Relaxed structures from a DFT study of the reaction O-H* + SiH3(NiPr2) → O-SiH3* + HNiPr2 (first ligand exchange) on TiN(111), with a full layer of O in the places of the next N, and H on one O in three

They can include metastable forms and reference structures, such as a clean host or a free molecule. Learned potentials proposed many of the starting structures, and made any amorphous part.

A slab (H6N36O24SiTi48), relaxed in r2SCAN+rVV10 with the first 48 atoms held:
115
Lattice="10.3475 0 0 -5.1737 8.9612 0 0 0 27.5" pbc="T T F"
O 1.725 0 6
O 6.898 0 6
O -0.862 1.494 6
O 4.312 1.494 6
O 1.725 2.987 6
O 6.898 2.987 6
O -0.862 4.481 6
O 4.312 4.481 6
O -3.449 5.974 6
O 1.725 5.974 6
O -0.862 7.468 6
O 4.312 7.468 6
Ti 3.449 0 6.95
Ti 8.623 0 6.95
Ti 0.862 1.494 6.95
Ti 6.036 1.494 6.95
Ti -1.725 2.987 6.95
Ti 3.449 2.987 6.95
Ti 0.862 4.481 6.95
Ti 6.036 4.481 6.95
Ti -1.725 5.974 6.95
Ti 3.449 5.974 6.95
Ti -4.312 7.468 6.95
Ti 0.862 7.468 6.95
N 0 0 8.17
N 5.174 0 8.17
N 2.587 1.494 8.17
N 7.761 1.494 8.17
N 0 2.987 8.17
N 5.174 2.987 8.17
N -2.587 4.481 8.17
N 2.587 4.481 8.17
N 0 5.974 8.17
N 5.174 5.974 8.17
N -2.587 7.468 8.17
N 2.587 7.468 8.17
Ti 1.725 0 9.389
Ti 6.898 0 9.389
Ti -0.862 1.494 9.389
Ti 4.312 1.494 9.389
Ti 1.725 2.987 9.389
Ti 6.898 2.987 9.389
Ti -0.862 4.481 9.389
Ti 4.312 4.481 9.389
Ti -3.449 5.974 9.389
Ti 1.725 5.974 9.389
Ti -0.862 7.468 9.389
Ti 4.312 7.468 9.389
N 0.86 1.497 10.613
N 6.034 1.497 10.614
N -1.72 2.986 10.613
N 3.453 2.986 10.612
N 0.86 4.476 10.613
N 6.033 4.476 10.611
N -1.727 5.977 10.612
N 3.447 5.977 10.612
N -4.307 7.467 10.612
N 0.866 7.468 10.612
N -1.726 8.958 10.614
N 3.447 8.957 10.61
Ti 2.585 1.494 11.836
Ti 7.759 1.492 11.835
Ti 2.587 4.479 11.835
Ti 7.759 4.478 11.832
Ti -0.001 5.973 11.833
Ti 5.173 5.975 11.834
Ti -2.588 7.468 11.85
Ti 2.588 7.468 11.849
Ti 0.001 8.96 11.835
Ti 5.173 8.958 11.833
Ti 0.002 2.988 11.852
Ti 5.174 2.986 11.85
N -0.857 1.499 13.068
N 4.316 1.504 13.069
N 1.711 2.986 13.07
N 6.884 2.986 13.067
N -0.858 4.467 13.067
N 4.316 4.471 13.068
N -3.443 5.983 13.067
N 1.729 5.982 13.063
N -0.873 7.467 13.068
N 4.299 7.467 13.064
N -3.443 8.949 13.069
N 1.73 8.95 13.064
Ti 8.657 0.057 14.244
Ti 8.54 2.982 14.248
Ti -1.683 5.901 14.25
Ti 3.484 5.913 14.244
Ti 0.79 7.465 14.243
Ti 3.492 0.07 14.253
Ti 0.901 1.419 14.252
Ti 6.077 1.42 14.251
Ti 3.366 2.99 14.252
Ti 0.903 4.549 14.251
Ti 6.076 4.551 14.25
Ti 5.953 7.467 14.251
O 2.586 1.491 15.268
O 7.761 1.491 15.262
O 2.586 4.485 15.27
O 7.76 4.478 15.265
O -0.002 5.973 15.263
O 5.173 5.97 15.262
O 0.003 8.955 15.27
O 5.167 8.957 15.27
O -0.001 2.985 15.381
O 5.174 2.986 15.381
O -2.588 7.465 15.381
O 2.585 7.465 15.438
H -0.003 2.988 16.344
H 5.177 2.982 16.344
H -2.587 7.463 16.344
Si 2.584 7.465 17.115
H 1.523 6.548 17.584
H 3.908 7.006 17.588
H 2.318 8.842 17.584

A slab (H6N36O24SiTi48), relaxed in r2SCAN+rVV10 with the first 48 atoms held:
115
Lattice="10.3475 0 0 -5.1737 8.9612 0 0 0 27.5" pbc="T T F"
O 1.725 0 6
O 6.898 0 6
O -0.862 1.494 6
O 4.312 1.494 6
O 1.725 2.987 6
O 6.898 2.987 6
O -0.862 4.481 6
O 4.312 4.481 6
O -3.449 5.974 6
O 1.725 5.974 6
O -0.862 7.468 6
O 4.312 7.468 6
Ti 3.449 0 6.95
Ti 8.623 0 6.95
Ti 0.862 1.494 6.95
Ti 6.036 1.494 6.95
Ti -1.725 2.987 6.95
Ti 3.449 2.987 6.95
Ti 0.862 4.481 6.95
Ti 6.036 4.481 6.95
Ti -1.725 5.974 6.95
Ti 3.449 5.974 6.95
Ti -4.312 7.468 6.95
Ti 0.862 7.468 6.95
N 0 0 8.17
N 5.174 0 8.17
N 2.587 1.494 8.17
N 7.761 1.494 8.17
N 0 2.987 8.17
N 5.174 2.987 8.17
N -2.587 4.481 8.17
N 2.587 4.481 8.17
N 0 5.974 8.17
N 5.174 5.974 8.17
N -2.587 7.468 8.17
N 2.587 7.468 8.17
Ti 1.725 0 9.389
Ti 6.898 0 9.389
Ti -0.862 1.494 9.389
Ti 4.312 1.494 9.389
Ti 1.725 2.987 9.389
Ti 6.898 2.987 9.389
Ti -0.862 4.481 9.389
Ti 4.312 4.481 9.389
Ti -3.449 5.974 9.389
Ti 1.725 5.974 9.389
Ti -0.862 7.468 9.389
Ti 4.312 7.468 9.389
N 8.62 0 10.611
N 0.864 1.499 10.612
N 6.039 1.491 10.613
N -1.719 2.987 10.612
N 3.456 2.985 10.612
N 0.863 4.48 10.614
N 6.032 4.48 10.614
N -1.732 5.977 10.613
N 3.448 5.976 10.61
N 0.861 7.463 10.611
N 6.034 7.469 10.612
N -1.728 8.955 10.613
Ti -0.004 0.011 11.837
Ti 2.593 1.493 11.844
Ti 7.763 1.505 11.827
Ti 5.19 2.972 11.842
Ti 2.593 4.47 11.82
Ti 7.757 4.471 11.847
Ti -0.018 5.972 11.828
Ti 5.172 5.977 11.84
Ti -2.601 7.466 11.839
Ti 2.581 7.471 11.848
Ti -0.002 8.96 11.833
Ti 0.001 2.989 11.852
N 4.309 1.507 13.054
N 9.48 1.492 13.077
N 1.706 2.984 13.064
N 6.886 2.988 13.069
N -0.854 4.474 13.057
N 4.308 4.483 13.071
N -3.437 5.986 13.069
N 1.73 5.982 13.061
N -0.856 7.468 13.076
N 4.305 7.45 13.052
N -3.44 8.946 13.068
N 1.724 8.956 13.061
Ti 3.494 0.062 14.249
Ti 6.01 1.437 14.192
Ti 3.367 2.997 14.241
Ti 8.584 3.026 14.2
Ti 0.906 4.547 14.236
Ti 6.076 4.548 14.246
Ti 3.496 8.905 14.233
Ti 0.903 1.42 14.25
Ti -1.687 5.902 14.252
Ti 3.456 5.976 14.333
Ti 0.852 7.468 14.333
Ti 5.964 7.47 14.252
O 2.578 7.469 15.249
O 5.183 -0.001 15.278
O 10.34 0.008 15.272
O 2.589 1.494 15.261
O 2.591 4.482 15.261
O 7.759 4.468 15.274
O -0.001 5.978 15.262
O 5.171 5.965 15.266
O 7.755 1.48 15.446
O 0.006 2.993 15.374
O 5.164 2.987 15.373
O -2.586 7.466 15.385
H 0.008 3.017 16.337
H 5.145 2.981 16.336
H -2.579 7.467 16.347
Si 7.746 1.409 17.109
H 7.697 0.009 17.565
H 8.967 2.077 17.625
H 6.571 2.159 17.621
